Computed values

| crystal | theory | remark | kAF (T = 600 K) [W/m·K] |
|---|---|---|---|
| amorphous Si0.44Se0.26Ge0.16Te0.14 | r2SCAN+rVV10 | a learned potential made the glass; this method failed its lab check; its conductivities tend to be low | 0.209 |